Simulation summary

Sr2BiSbO6 in #148, pressure: 8 GPa by DFT (r2SCAN) => change in cell volume -5.317 %
B3N2As in #156, pressure: 8 GPa by DFT (r2SCAN) => change in cell volume -3.159 %
Zn5Cu4 in #139, pressure: 16 GPa by DFT (r2SCAN) => change in cell volume -9.383 %
alpha-boron in #166, pressure: 7.5 GPa by DFT (r2SCAN) => change in cell volume -3.231 %
EuGe2-type barium disilicide, pressure: 4 GPa by DFT (r2SCAN) => change in cell volume -6.461 %
chalcopyrite silver aluminum sulfide, pressure: 1.5 GPa by DFT (r2SCAN) => change in cell volume -2.018 %
GaAl2BN4 in I-4, at 4 GPa by DFT (r2SCAN) => change in cell volume -1.610 %
Ga2AlP2Sb in #156, pressure: 1.5 GPa by DFT (r2SCAN) => change in cell volume -1.935 %
TiAs (titanium arsenide) in #194, pressure: 7.5 GPa by DFT (r2SCAN) => change in cell volume -5.172 %
Mg2ZnN2 in #139, pressure: 4 GPa by DFT (r2SCAN) => change in cell volume -3.065 %
Al2NP in #156, pressure: 4.5 GPa by DFT (r2SCAN) => change in cell volume -3.374 %
MgS in P42/mnm, at 2 GPa by DFT (r2SCAN) => change in cell volume -3.474 %
epsilon-indium monoselenide, pressure: 2 GPa by r2SCAN+D3(BJ) => change in cell volume -5.999 %
α-molybdenum ditelluride, pressure: 1 GPa by r2SCAN+rVV10 => change in cell volume -2.586 %
AlB2N3 in #156, pressure: 1.5 GPa by DFT (r2SCAN) => change in cell volume -0.504 %
CaMg2Sb2 in #164, pressure: 6 GPa by DFT (PBEsol) => change in cell volume -10.63 %
RbNa2TaSe4 in #121, pressure: 4 GPa by DFT (r2SCAN) => change in cell volume -14.02 %
rhombohedral boron nitride, pressure: 4.5 GPa by r2SCAN+rVV10 => change in cell volume -7.730 %
TlSe-type thallium indium ditelluride, pressure: 6 GPa by DFT (r2SCAN) => change in cell volume -15.54 %
2H-tin disulfide, pressure: 3 GPa by r2SCAN+D3(BJ) => change in cell volume -7.493 %
PbSnSSe in R3m, at 2 GPa by DFT (r2SCAN) => change in cell volume -3.934 %
AlGaSe5 in #82, pressure: 1.5 GPa by DFT (r2SCAN) => change in cell volume -5.394 %
ZrVI6 in #162, pressure: 4 GPa by r2SCAN+D3(BJ) (remark: not the ground state) => change in cell volume -16.05 %
MgZnO2 in #164, pressure: 20 GPa by DFT (r2SCAN) => change in cell volume -8.673 %